Relaxed structures from a DFT study of these cases:
- an As vacancy with added F near the interface of Al2O3 on cation-terminated In0.5Ga0.5As(001)
- an As vacancy near the interface of Al2O3 on cation-terminated In0.5Ga0.5As(001)

They can include metastable forms and reference structures, such as a clean host or a free molecule. Learned potentials proposed many of the starting structures, and made any amorphous part.

A periodic cell (Al58As47FGa28H2In28O98, charge +1, net moment 1 μB), relaxed in r2SCAN:
262
Lattice="11.849 0 0 0 11.7451 0 0.4268 0.5867 31.418" pbc="T T T"
In 0.475 0.133 0.049
In 6.548 5.639 0.017
Ga 9.117 3.153 0.104
O 7.891 10.615 0.132
Ga 2.668 3.329 0.23
In 11.455 6.64 0.277
In 6.158 0.094 0.453
Ga 8.998 9.304 0.847
Ga 2.933 9.206 0.866
As 4.403 4.766 1.525
As 7.668 1.842 1.677
As 10.28 4.744 1.665
As 7.557 7.493 1.745
As 1.699 1.692 1.825
As 1.561 7.522 1.859
As 10.566 10.816 1.891
As 4.446 10.673 2.016
In 0.072 3.249 3.11
In 5.946 3.308 3.092
Ga 9.048 0.404 3.236
Ga 3.133 6.126 3.179
Ga 8.913 6.113 3.242
In 6.034 9.004 3.272
In 0.108 9.185 3.345
Ga 3.037 0.402 3.398
As 1.717 4.671 4.624
As 7.661 10.581 4.632
As 4.48 1.847 4.748
As 10.343 1.885 4.731
As 7.568 4.66 4.711
As 4.358 7.643 4.726
As 10.322 7.618 4.683
As 1.694 10.655 4.832
In 6.071 0.292 6.139
In 0.113 6.141 6.091
In 6.017 6.191 6.141
Ga 8.988 9.124 6.133
In 11.925 0.436 6.25
Ga 3.025 3.257 6.163
Ga 8.975 3.263 6.216
Ga 3.071 9.172 6.191
As 4.436 4.678 7.641
As 1.645 7.687 7.591
As 7.596 7.681 7.61
As 4.438 10.619 7.647
As 10.341 10.596 7.618
As 7.626 1.767 7.662
As 10.382 4.742 7.663
As 1.675 1.918 7.771
Ga 3.338 6.471 8.798
Ga 3.051 0.328 9.101
Ga 9.007 0.305 9.108
Ga 8.979 6.218 9.05
In 11.906 9.137 9.118
In 6.035 9.153 9.11
In 6.051 3.238 9.153
In 11.968 3.418 9.348
As 4.448 1.737 10.576
As 10.376 1.75 10.626
As 7.675 4.721 10.557
As 4.457 7.614 10.598
As 10.345 7.607 10.556
As 1.676 10.588 10.551
As 7.658 10.562 10.59
F 1.916 4.061 10.958
In 11.915 5.947 11.89
Ga 2.969 9.043 11.974
Ga 8.972 9.036 12.049
In 11.934 0.238 12.106
In 6.058 0.278 12.055
Ga 3.09 3.088 12.099
Ga 8.984 3.213 12.051
In 6.076 6.114 12.079
As 1.629 7.508 13.415
As 4.39 10.474 13.361
As 1.647 1.77 13.546
As 7.622 1.797 13.514
As 4.41 4.646 13.473
As 10.317 10.467 13.515
As 10.371 4.61 13.554
As 7.656 7.582 13.579
Ga 3.079 11.967 14.782
Ga 8.995 0.28 14.91
Ga 3.04 6.105 14.916
In 5.989 9.125 14.911
In 5.955 3.179 15.025
In 11.818 8.904 15.009
In 11.931 3.205 15.148
Ga 9.028 6.064 15.068
As 1.597 10.636 16.187
As 4.498 1.445 16.343
As 7.459 10.758 16.31
As 4.494 7.537 16.367
As 10.375 1.557 16.513
As 7.648 4.529 16.518
As 1.779 4.703 16.494
As 10.39 7.418 16.682
Ga 2.908 9.03 17.412
Ga 8.768 9.107 17.493
Ga 3.076 2.892 17.634
In 6.424 6.432 17.795
In 0.442 0.447 18.023
Ga 8.883 2.807 18.012
O 1.532 7.991 18.154
In 6.093 0.385 18.302
In 0.514 6.177 18.327
O 7.382 8.159 18.376
O 1.624 2.104 18.577
O 7.864 1.484 18.927
O 4.347 3.325 18.935
H 9.646 3.714 19.01
O 2.826 10.018 19.077
O 8.763 10.159 19.112
O 3.379 6.017 19.503
O 4.343 0.697 19.596
Al 1.367 8.982 19.588
O 5.745 10.25 19.663
O 0.75 4.609 19.764
Al 4.59 4.832 19.782
O 6.081 5.827 19.783
Al 7.239 9.291 19.755
O 11.515 9.327 19.825
O 11.682 11.753 19.954
Al 1.171 2.938 20.071
Al 10.209 10.636 20.127
Al 4.054 10.782 20.143
O 11.815 6.947 20.465
Al 4.397 2.24 20.58
Al 8.037 1.468 20.752
O 11.484 2.493 20.814
O 6.298 2.198 20.892
O 2.288 8.316 20.943
Al 3.123 6.809 20.992
O 9.599 0.482 21.111
O 2.624 2.922 21.084
O 7.221 8.205 21.187
Al 0.49 5.502 21.251
Al 11.03 8.332 21.333
O 4.777 4.019 21.368
Al 6.225 6.709 21.356
O 9.614 9.531 21.404
O 8.593 3.091 21.495
Al 11.449 0.841 21.637
O 3.216 10.611 21.792
Al 10.321 3.279 21.942
Al 6.735 3.683 21.905
O 7.369 11.92 21.921
O 2.154 5.656 21.989
O 4.578 6.926 21.979
O 4.331 1.188 22.171
O 10.99 4.901 22.232
O 1.276 0.917 22.386
Al 3.098 4.072 22.436
O 6.957 5.433 22.351
O 9.922 7.383 22.467
Al 8.521 8.547 22.493
O 0.363 9.045 22.517
Al 2.181 9.242 22.466
Al 6.01 1.08 22.616
Al 9.003 11.489 22.811
Al 2.898 12.095 22.822
O 10.886 11.434 23.028
O 11.038 2.308 23.245
O 6.547 2.692 23.356
Al 10.312 6.022 23.488
O 1.633 3.741 23.605
O 2.907 8.094 23.632
O 4.188 4.746 23.693
O 8.576 9.957 23.667
Al 1.072 2.053 23.792
Al 3.832 6.554 23.799
O 7.626 7.681 23.828
Al 11.831 10.217 23.814
O 8.859 1.166 23.952
Al 7.309 5.978 24.037
O 1.819 10.329 24.061
O 8.981 5.166 24.234
O 6.194 0.457 24.381
O 2.825 1.283 24.358
O 11.783 6.355 24.441
Al 7.353 1.778 24.608
Al 1.213 5.1 24.73
O 5.301 6.798 24.739
Al 10.339 1.673 24.898
Al 8.196 8.933 25.097
Al 2.429 8.977 25.096
O 12.117 1.446 25.234
Al 5.064 4.663 25.245
O 6.828 4.783 25.249
O 11.045 9.549 25.237
O 2.661 5.933 25.254
O 6.375 9.538 25.393
O 9.492 7.557 25.554
Al 8.562 4.137 25.711
Al 11.428 7.765 25.704
O 10.261 3.352 25.781
Al 3.718 1.464 25.883
Al 5.418 8.151 25.893
Al 6.097 11.219 25.857
O 4.65 3.031 25.968
O 7.851 2.517 26.078
O 1.27 8.311 26.214
O 3.752 8.753 26.22
O 9.772 0.493 26.273
O 1.059 4.301 26.314
O 4.595 11.805 26.546
O 8.612 9.694 26.697
Al 10.308 10.501 26.698
Al 0.762 1.048 26.844
O 4.559 5.362 26.917
Al 2.644 5.105 27.024
O 2.417 1.492 27.125
Al 11.44 3.666 27.09
Al 9.397 6.649 27.06
O 11.161 6.569 27.057
O 6.588 7.472 27.092
O 12.118 11.173 27.066
O 6.967 12.044 27.211
O 8.753 5.033 27.259
Al 8.482 1.265 27.365
Al 2.62 8.097 27.602
Al 4.884 3.664 27.739
O 11.575 2.073 27.877
O 1.94 6.452 27.989
Al 7.646 8.834 28.038
Al 5.618 6.332 28.137
O 3.128 3.811 28.216
O 10.835 9.453 28.218
O 4.182 7.565 28.422
Al 5.432 12.104 28.355
O 4.938 2.093 28.476
O 8.848 2.656 28.549
O 6.298 4.611 28.484
Al 12.129 6.21 28.454
O 8.881 7.459 28.474
O 6.075 9.715 28.454
Al 12.222 10.422 28.627
Al 8.043 4.212 28.723
O 11.763 4.499 28.689
O 1.97 9.526 28.699
Al 3.103 1.956 28.755
O 9.247 12.04 28.818
O 3.727 11.904 29.15
Al 10.549 1.432 29.222
Al 5.207 8.57 29.441
Al 10.006 8.476 29.464
O 8.447 9.494 29.535
O 11.45 7.186 29.69
O 11.755 11.786 29.724
O 6.199 7.117 29.757
Al 3.035 10.477 29.766
Al 8.082 11.154 29.786
O 6.531 12.033 29.839
O 1.749 2.146 29.931
Al 0.653 3.546 30.018
O 8.346 4.751 30.441
O 10.907 2.688 30.581
O 4.193 9.39 30.6
H 4.163 3.297 30.695
O 1.496 4.668 31.071
O 10.481 8.834 31.185
O 2.15 10.796 31.255

A periodic cell (Al58As47FGa28H2In28O98), relaxed in r2SCAN:
262
Lattice="11.849 0 0 0 11.7451 0 0.4268 0.5867 31.418" pbc="T T T"
In 6.542 5.64 0.034
In 0.478 0.126 0.071
Ga 9.118 3.154 0.116
O 7.906 10.613 0.14
Ga 2.682 3.334 0.248
In 11.443 6.633 0.291
In 6.166 0.087 0.469
Ga 2.934 9.198 0.875
Ga 9.007 9.3 0.869
As 4.427 4.745 1.557
As 7.682 1.835 1.688
As 10.274 4.737 1.687
As 1.702 1.702 1.827
As 7.569 7.484 1.76
As 1.571 7.5 1.856
As 10.581 10.797 1.917
As 4.451 10.664 2.023
In 0.084 3.254 3.143
In 5.996 3.31 3.146
Ga 3.135 6.107 3.204
Ga 9.063 0.398 3.258
Ga 8.904 6.101 3.287
In 6.042 8.993 3.287
Ga 3.047 0.415 3.398
In 0.123 9.148 3.369
As 7.674 10.567 4.64
As 1.718 4.67 4.662
As 4.379 7.618 4.731
As 10.34 7.579 4.714
As 4.493 1.851 4.759
As 10.347 1.888 4.751
As 7.597 4.656 4.803
As 1.714 10.652 4.808
In 6.093 0.296 6.145
Ga 8.992 9.091 6.141
In 11.922 0.402 6.236
Ga 3.047 3.255 6.204
In 0.098 6.101 6.185
In 5.97 6.15 6.226
Ga 3.09 9.169 6.163
Ga 9.067 3.281 6.325
As 1.653 7.746 7.534
As 7.645 7.614 7.625
As 4.492 10.567 7.622
As 10.318 10.594 7.614
As 1.703 1.833 7.73
As 7.618 1.784 7.681
As 4.325 4.732 7.738
As 10.575 4.607 7.866
Ga 3.042 6.434 9.021
Ga 3.097 0.275 9.052
Ga 8.999 0.31 9.111
In 5.978 3.234 9.145
Ga 9.037 6.122 9.058
In 6.072 9.1 9.101
In 11.921 9.145 9.078
In 0.541 3.301 9.661
F 1.625 5.836 10.184
As 10.342 7.624 10.529
As 1.667 10.598 10.542
As 4.369 1.739 10.573
As 10.395 1.745 10.577
As 7.632 4.708 10.554
As 4.464 7.647 10.581
As 7.639 10.567 10.581
Ga 2.639 3.128 11.752
Ga 3.011 9.088 11.943
In 6.037 0.315 12.03
Ga 8.999 3.208 11.982
In 11.956 6.2 11.997
Ga 8.934 9.02 12.035
In 5.981 6.077 12.072
In 11.872 11.955 12.106
As 4.21 4.559 13.296
As 4.404 10.502 13.365
As 1.617 1.739 13.517
As 7.623 1.824 13.482
As 10.41 4.624 13.479
As 7.617 7.542 13.546
As 1.695 7.626 13.495
As 10.268 10.44 13.525
Ga 3.074 11.983 14.765
Ga 8.963 0.289 14.895
In 5.853 3.199 14.886
Ga 3.055 6.064 14.875
In 5.982 9.105 14.89
Ga 9.02 6.046 15.013
In 11.798 8.942 15.045
In 11.927 3.192 15.097
As 1.597 10.657 16.199
As 4.489 1.471 16.32
As 7.442 10.746 16.3
As 7.584 4.514 16.425
As 4.486 7.515 16.35
As 10.351 1.576 16.493
As 1.76 4.7 16.47
As 10.366 7.4 16.665
Ga 2.9 9.015 17.395
Ga 8.756 9.098 17.48
Ga 3.062 2.905 17.617
In 6.428 6.421 17.768
In 0.419 0.469 18.006
Ga 8.83 2.82 17.961
O 1.523 7.981 18.148
In 6.08 0.387 18.27
In 0.49 6.17 18.297
O 7.376 8.148 18.373
O 1.618 2.109 18.573
O 7.846 1.486 18.912
O 4.336 3.323 18.93
H 9.556 3.761 18.961
O 2.832 9.999 19.071
O 8.761 10.149 19.106
O 3.385 6.018 19.498
O 4.34 0.691 19.589
Al 1.367 8.974 19.579
Al 7.233 9.285 19.744
O 5.74 10.241 19.663
O 0.745 4.614 19.757
Al 4.592 4.831 19.77
O 6.088 5.818 19.771
O 11.518 9.329 19.827
O 11.675 11.756 19.943
Al 1.168 2.943 20.063
Al 10.206 10.633 20.116
Al 4.054 10.774 20.132
O 11.806 6.95 20.462
Al 4.392 2.238 20.566
Al 8.032 1.469 20.735
O 11.48 2.495 20.809
O 6.293 2.2 20.888
O 2.282 8.311 20.942
Al 3.123 6.808 20.985
O 9.594 0.483 21.102
O 2.619 2.922 21.08
Al 0.486 5.506 21.241
O 7.222 8.201 21.183
Al 6.225 6.704 21.342
Al 11.029 8.334 21.33
O 4.774 4.021 21.361
O 9.613 9.533 21.401
O 8.591 3.091 21.487
Al 11.447 0.837 21.621
O 3.212 10.611 21.786
Al 10.318 3.279 21.938
Al 6.733 3.684 21.898
O 7.367 11.923 21.914
O 2.151 5.655 21.983
O 4.579 6.926 21.973
O 4.328 1.191 22.165
O 10.988 4.902 22.228
O 6.956 5.434 22.346
O 1.273 0.917 22.379
Al 3.098 4.073 22.428
O 9.921 7.385 22.467
Al 8.519 8.548 22.488
O 0.36 9.044 22.518
Al 2.178 9.241 22.461
Al 6.008 1.084 22.607
Al 9.002 11.491 22.801
Al 2.897 12.097 22.813
O 10.886 11.435 23.018
O 11.036 2.314 23.246
O 6.546 2.694 23.35
Al 10.311 6.022 23.484
O 1.633 3.74 23.603
O 2.907 8.095 23.628
O 4.188 4.747 23.688
O 8.575 9.96 23.662
Al 1.067 2.053 23.786
Al 3.834 6.555 23.794
O 7.628 7.683 23.827
Al 11.829 10.219 23.811
O 8.86 1.165 23.946
Al 7.304 5.981 24.034
O 1.816 10.327 24.059
O 8.979 5.169 24.233
O 6.195 0.458 24.375
O 2.824 1.28 24.352
O 11.781 6.353 24.44
Al 7.355 1.778 24.599
Al 1.212 5.099 24.727
O 5.303 6.803 24.733
Al 10.337 1.675 24.898
Al 8.198 8.936 25.093
Al 2.427 8.976 25.093
O 12.116 1.442 25.23
Al 5.062 4.658 25.242
O 6.825 4.783 25.245
O 2.66 5.933 25.249
O 11.044 9.552 25.235
O 6.376 9.54 25.391
O 9.494 7.559 25.555
Al 8.561 4.139 25.712
Al 11.427 7.764 25.705
O 10.262 3.355 25.783
Al 3.717 1.46 25.879
Al 5.419 8.152 25.893
Al 6.1 11.222 25.854
O 4.65 3.028 25.964
O 7.854 2.517 26.068
O 1.269 8.311 26.211
O 3.751 8.751 26.216
O 9.771 0.494 26.271
O 1.06 4.299 26.311
O 4.595 11.802 26.539
O 8.612 9.697 26.693
Al 10.308 10.502 26.699
Al 0.762 1.046 26.841
O 4.558 5.361 26.911
Al 2.643 5.105 27.022
O 2.417 1.488 27.122
Al 11.442 3.666 27.094
O 11.162 6.568 27.06
Al 9.397 6.651 27.062
O 6.588 7.472 27.089
O 12.118 11.172 27.068
O 6.969 12.046 27.209
O 8.748 5.038 27.258
Al 8.483 1.27 27.368
Al 2.621 8.097 27.602
Al 4.884 3.661 27.737
O 11.573 2.068 27.871
O 1.939 6.452 27.985
Al 7.645 8.839 28.037
Al 5.619 6.331 28.138
O 3.129 3.807 28.209
O 10.836 9.452 28.217
O 4.183 7.562 28.419
O 6.068 9.714 28.446
Al 5.438 12.098 28.361
O 4.938 2.088 28.471
O 8.833 2.661 28.541
O 6.294 4.611 28.48
Al 12.129 6.209 28.461
O 8.879 7.465 28.472
Al 12.224 10.419 28.63
Al 8.04 4.216 28.729
O 11.771 4.495 28.69
O 1.973 9.524 28.698
Al 3.104 1.952 28.756
O 9.256 12.046 28.821
O 3.731 11.899 29.147
Al 10.57 1.422 29.231
Al 5.208 8.568 29.441
Al 10.004 8.478 29.469
O 8.446 9.501 29.527
O 11.445 7.183 29.695
O 11.764 11.78 29.729
O 6.2 7.114 29.757
Al 3.038 10.474 29.771
Al 8.096 11.161 29.799
O 6.539 12.03 29.843
O 1.746 2.139 29.923
Al 0.662 3.544 30.027
O 8.347 4.751 30.443
O 10.912 2.687 30.578
O 4.195 9.386 30.599
H 4.155 3.302 30.687
O 1.509 4.67 31.068
O 10.481 8.838 31.184
O 2.155 10.792 31.258

A periodic cell (Al58As47FGa28H2In28O98), relaxed in r2SCAN:
262
Lattice="11.849 0 0 0 11.7451 0 0.4268 0.5867 31.418" pbc="T T T"
In 6.532 5.635 0.024
In 0.471 0.124 0.061
Ga 9.11 3.148 0.107
O 7.889 10.61 0.135
Ga 2.672 3.328 0.253
In 11.435 6.632 0.289
In 6.147 0.082 0.459
Ga 2.92 9.184 0.865
Ga 8.989 9.295 0.86
As 4.392 4.766 1.535
As 7.662 1.836 1.667
As 10.261 4.736 1.673
As 7.533 7.491 1.739
As 1.686 1.689 1.83
As 1.546 7.507 1.861
As 10.556 10.815 1.889
As 4.432 10.651 2.006
In 0.067 3.252 3.133
In 5.953 3.306 3.096
Ga 9.036 0.4 3.242
Ga 3.107 6.11 3.208
Ga 8.877 6.108 3.247
In 6.016 8.994 3.288
In 0.101 9.184 3.347
Ga 3.022 0.377 3.393
As 7.643 10.579 4.637
As 4.497 1.808 4.707
As 10.319 1.882 4.731
As 1.702 4.661 4.652
As 7.537 4.67 4.728
As 4.343 7.638 4.737
As 10.274 7.64 4.651
As 1.689 10.637 4.834
Ga 3.084 3.211 6.141
In 11.905 6.186 6.068
In 6.062 0.279 6.165
In 11.9 0.414 6.239
Ga 8.954 3.266 6.225
In 5.971 6.183 6.194
Ga 3.048 9.146 6.227
Ga 8.961 9.126 6.152
As 4.365 4.693 7.631
As 10.381 4.722 7.639
As 1.629 7.659 7.566
As 7.591 7.665 7.636
As 10.317 10.6 7.636
As 7.601 1.777 7.68
As 1.695 1.871 7.698
As 4.428 10.608 7.671
Ga 2.667 5.914 8.988
Ga 8.988 6.172 9.046
Ga 3.03 0.335 9.108
Ga 9.059 0.384 9.134
In 5.975 3.261 9.121
In 5.938 9.047 9.141
In 11.919 9.11 9.072
In 0.582 3.837 9.152
As 10.563 1.966 10.442
As 7.631 4.723 10.546
As 4.248 7.436 10.462
As 1.66 10.578 10.545
As 7.632 10.557 10.544
As 4.342 1.831 10.615
As 10.398 7.556 10.557
F 1.606 4.335 11.668
Ga 9.039 3.21 11.936
Ga 3.021 9.014 11.9
In 6.037 0.318 12.005
In 11.896 0.32 11.996
In 5.992 6.17 11.997
Ga 8.973 9.037 12.011
In 11.941 6.093 12.168
Ga 3.022 3.157 12.278
As 4.408 10.469 13.322
As 7.664 1.809 13.448
As 4.46 4.676 13.534
As 1.716 7.615 13.521
As 7.643 7.566 13.531
As 10.331 10.498 13.453
As 1.623 1.701 13.594
As 10.352 4.581 13.565
Ga 3.102 11.928 14.78
In 6.011 9.128 14.87
Ga 8.995 12.02 14.861
In 6.018 3.164 15.006
Ga 3.077 6.113 14.968
Ga 9.016 6.068 15.042
In 11.81 8.979 15.012
In 11.933 3.187 15.153
As 1.616 10.642 16.219
As 4.517 1.448 16.327
As 7.466 10.762 16.29
As 4.528 7.562 16.384
As 10.364 1.542 16.505
As 7.674 4.53 16.526
As 1.777 4.7 16.5
As 10.386 7.439 16.655
Ga 2.918 9.02 17.424
Ga 8.769 9.117 17.482
Ga 3.085 2.891 17.624
In 6.442 6.431 17.794
In 0.438 0.458 18.019
Ga 8.894 2.798 18.009
O 1.541 7.978 18.164
In 6.094 0.386 18.281
In 0.489 6.179 18.308
O 7.401 8.157 18.382
O 1.631 2.106 18.576
O 7.86 1.485 18.928
O 4.353 3.32 18.936
H 9.667 3.685 19.019
O 2.835 10.006 19.092
O 8.769 10.166 19.109
O 3.394 6.015 19.504
O 4.346 0.693 19.599
Al 1.372 8.975 19.59
O 5.752 10.248 19.664
O 0.749 4.614 19.761
Al 4.601 4.829 19.779
O 6.094 5.82 19.786
Al 7.248 9.293 19.752
O 11.521 9.329 19.829
O 11.684 11.756 19.956
Al 1.175 2.943 20.064
Al 10.213 10.637 20.123
Al 4.064 10.778 20.145
O 11.806 6.948 20.465
Al 4.398 2.237 20.576
Al 8.037 1.468 20.749
O 11.491 2.495 20.815
O 6.298 2.197 20.898
O 2.286 8.306 20.95
Al 3.127 6.804 20.991
O 9.601 0.485 21.112
O 2.625 2.921 21.082
Al 0.488 5.504 21.246
O 7.224 8.205 21.188
Al 11.03 8.333 21.333
O 4.779 4.019 21.369
Al 6.228 6.708 21.355
O 9.614 9.532 21.402
O 8.593 3.092 21.497
Al 11.453 0.84 21.634
O 3.223 10.607 21.798
Al 10.323 3.278 21.94
Al 6.736 3.685 21.907
O 7.371 11.919 21.921
O 2.153 5.652 21.986
O 4.58 6.924 21.98
O 4.331 1.19 22.173
O 10.989 4.901 22.232
O 1.279 0.914 22.386
Al 3.099 4.071 22.432
O 6.956 5.434 22.356
O 9.923 7.385 22.469
Al 8.522 8.548 22.492
O 0.363 9.043 22.519
Al 2.183 9.239 22.467
Al 6.012 1.083 22.612
Al 9.006 11.489 22.808
Al 2.901 12.093 22.821
O 10.889 11.433 23.026
O 11.04 2.307 23.245
O 6.547 2.693 23.359
Al 10.308 6.022 23.488
O 1.635 3.738 23.605
O 2.909 8.091 23.633
O 4.189 4.743 23.694
O 8.579 9.959 23.666
Al 1.073 2.05 23.791
Al 3.835 6.551 23.801
O 7.63 7.683 23.828
Al 11.832 10.215 23.815
O 8.861 1.165 23.95
Al 7.296 5.984 24.044
O 1.818 10.325 24.063
O 8.975 5.171 24.237
O 6.196 0.455 24.378
O 2.825 1.277 24.358
O 11.781 6.351 24.44
Al 7.355 1.774 24.606
Al 1.212 5.098 24.728
O 5.311 6.803 24.73
Al 10.34 1.671 24.898
Al 8.198 8.933 25.095
Al 2.428 8.973 25.095
O 12.118 1.441 25.233
Al 5.064 4.64 25.242
O 6.825 4.778 25.249
O 11.044 9.547 25.236
O 2.659 5.933 25.25
O 6.376 9.537 25.388
O 9.495 7.556 25.555
Al 8.562 4.136 25.711
Al 11.427 7.761 25.705
O 10.263 3.352 25.779
Al 3.717 1.453 25.885
Al 5.419 8.151 25.892
Al 6.099 11.217 25.855
O 4.653 3.016 25.966
O 7.854 2.514 26.073
O 1.269 8.306 26.212
O 3.752 8.749 26.216
O 9.771 0.49 26.271
O 1.061 4.296 26.31
O 4.593 11.793 26.541
O 8.61 9.694 26.693
Al 10.307 10.498 26.699
Al 0.76 1.043 26.844
O 4.558 5.352 26.905
Al 2.643 5.101 27.023
O 2.416 1.484 27.125
Al 11.441 3.663 27.091
Al 9.397 6.646 27.061
O 11.162 6.563 27.058
O 6.591 7.466 27.083
O 12.117 11.167 27.064
O 6.967 12.043 27.206
O 8.75 5.032 27.258
Al 8.482 1.265 27.367
Al 2.618 8.091 27.6
Al 4.883 3.655 27.738
O 11.569 2.066 27.869
O 1.937 6.447 27.985
Al 7.643 8.833 28.035
Al 5.619 6.325 28.13
O 3.129 3.805 28.21
O 10.834 9.449 28.215
O 4.182 7.553 28.41
O 6.064 9.707 28.439
Al 5.433 12.092 28.357
O 4.936 2.082 28.47
O 8.837 2.655 28.542
O 6.294 4.604 28.476
Al 12.127 6.206 28.46
O 8.878 7.46 28.47
Al 12.221 10.416 28.627
Al 8.04 4.21 28.725
O 11.768 4.493 28.689
O 1.97 9.519 28.692
Al 3.101 1.949 28.759
O 9.25 12.04 28.818
O 3.727 11.895 29.147
Al 10.56 1.423 29.227
Al 5.203 8.561 29.434
Al 10.001 8.475 29.466
O 8.442 9.497 29.524
O 6.199 7.11 29.746
O 11.446 7.184 29.692
O 11.758 11.778 29.72
Al 3.033 10.469 29.766
Al 8.088 11.157 29.794
O 6.532 12.023 29.836
O 1.74 2.135 29.919
Al 0.655 3.54 30.026
O 8.341 4.749 30.437
O 10.906 2.684 30.574
O 4.185 9.374 30.59
H 4.145 3.277 30.701
O 1.501 4.662 31.069
O 10.469 8.83 31.183
O 2.143 10.784 31.249
